BLYP run on AlSr6Sb2(10-10) surface [#189], film thickness 14.9 Å (remark: doubtful: it includes the strain energy of another functional's geometry) finished: specific surface energy = 0.4 J/m^2
PET-OMat-S (machine-learned potential) run on MoCsO3(001) surface [#11], film thickness 14.2 Å finished: specific surface energy = 0.1 J/m^2
DFT-r2SCAN run on Au8Sb(110) surface [#139], film thickness 12.6 Å finished: specific surface energy = 1.1 J/m^2
PET-OMAD-S (machine-learned potential) run on Sn3CdSe4(10-10) surface [#166], film thickness 6.0 Å finished: specific surface energy = 0.4 J/m^2
DFT-HSE06 run on Sc4Pd2Al [R-3m], (0001) surface, 7.3 Å film (remark: doubtful: it includes the strain energy of another functional's geometry) finished: specific surface energy = 1.0 J/m^2
PET-MAD-S 1.6 (machine-learned potential) run on NaCsSb(100) surface [#139], film thickness 10.9 Å finished: specific surface energy = 0.4 J/m^2
WC run on SnInBr3(11-20) surface [#148], film thickness 7.8 Å (remark: doubtful: it includes the strain energy of another functional's geometry) finished: specific surface energy = 0.2 J/m^2
r2SCAN+D3(BJ)-ATM run on BaAs3(100) surface [#14], film thickness 12.9 Å finished: specific surface energy = 0.5 J/m^2
DFT-PBEsol run on Al4RuMo(100) surface [#65], film thickness 9.0 Å finished: specific surface energy = 1.8 J/m^2
DFT (LDA) run on In3As2Sb [Cmc21], (110) surface, 13.0 Å film (remark: doubtful: it includes the strain energy of another functional's geometry) finished: specific surface energy = 0.5 J/m^2
PET-MAD-S 1.6 (machine-learned potential) run on Nb2PtGa3 [P63/mmc], (10-10) surface, 4.5 Å film finished: specific surface energy = 1.8 J/m^2
PET-OMat-S (machine-learned potential) run on La2PAs(110) surface [#123], film thickness 12.1 Å finished: specific surface energy = 0.6 J/m^2
DFT-HSE06 run on HgBa2AsSb(010) surface [#11], film thickness 14.1 Å finished: specific surface energy = 0.6 J/m^2
DFT-HSE06 run on Al2BAs3(100) surface [#44], film thickness 11.2 Å finished: specific surface energy = 0.7 J/m^2
PET-OMat-S (machine-learned potential) run on NiRh3(111) surface [#221], film thickness 8.6 Å finished: specific surface energy = 1.9 J/m^2
DFT-r2SCAN run on Ni2PtRu(100) surface [#119], film thickness 5.4 Å finished: specific surface energy = 2.6 J/m^2
DFT-r2SCAN run on CaNi2O5 [Pmmn], (100) surface, 7.2 Å film finished: specific surface energy = 0.7 J/m^2
DFT-PBEsol run on Ni2CoMn(100) surface [#139], film thickness 3.5 Å finished: specific surface energy = 2.5 J/m^2
DFT-r2SCAN run on PdYAs(11-20) surface [#186], film thickness 8.6 Å finished: specific surface energy = 1.3 J/m^2
DFT-r2SCAN run on Zn3SSeTe [Imm2], (100) surface, 6.1 Å film finished: specific surface energy = 0.4 J/m^2
DFT-PBEsol run on ZnAg2La(11-20) surface [#166], film thickness 6.9 Å finished: specific surface energy = 1.0 J/m^2
HSE12 run on AlAg4Sc5(110) surface [#123], film thickness 7.2 Å (remark: doubtful: it includes the strain energy of another functional's geometry) finished: specific surface energy = 1.3 J/m^2
SG4 run on α-FeSi2(101) surface, film thickness 9.5 Å (remark: doubtful: it includes the strain energy of another functional's geometry) finished: specific surface energy = 2.0 J/m^2
r2SCAN+SOC run on Al3AuY4(110) surface [#123], film thickness 5.0 Å (remark: doubtful: it includes the strain energy of another functional's geometry) finished: specific surface energy = 1.1 J/m^2
DFT-r2SCAN run on Al3Ni2Ru3Ti2(110) surface [#12], film thickness 8.0 Å finished: specific surface energy = 2.4 J/m^2
GAM run on MnFe5Ni6 [C2/m], (100) surface, 18.2 Å film (remark: doubtful: it includes the strain energy of another functional's geometry) finished: specific surface energy = 2.1 J/m^2
DFT-PBEsol run on Ca4Ag2Ga [R-3m], (10-11) surface, 4.4 Å film finished: specific surface energy = 0.7 J/m^2
DFT-HSE06 run on Rh3V(0001) surface [#194], film thickness 8.5 Å (remark: doubtful: it includes the strain energy of another functional's geometry) finished: specific surface energy = 2.6 J/m^2
GAM run on Sc4PdCu2Ga [R-3m], (10-10) surface, 5.3 Å film (remark: doubtful: it includes the strain energy of another functional's geometry) finished: specific surface energy = 1.7 J/m^2
N12 run on Zn2CuRu(110) surface [#225], film thickness 4.2 Å (remark: doubtful: it includes the strain energy of another functional's geometry) finished: specific surface energy = 1.5 J/m^2
DFT-HSE06 run on Sn6InCu3Au2(10-10) surface [#164], film thickness 7.4 Å (remark: doubtful: it includes the strain energy of another functional's geometry) finished: specific surface energy = 0.6 J/m^2
DFT-PBEsol run on RhCa2(111) surface [#225], film thickness 7.9 Å finished: specific surface energy = 0.6 J/m^2